DFT results

crystal  theory  remark  energy of mixing from C and Sn in the Fd-3m structure [meV/atom]
zinc-blende tin monocarbide  MS2  doubtful: it includes the strain energy of another functional's geometry  740.8